First-principles data

According to DFT (r2SCAN), F diffusion in bulk fcc Cu (remark: this method missed its lab check) has a diffusion barrier of the F_CuV_Cu pair of 1.04 eV and a migration energy of the F interstitial of 0.21 eV.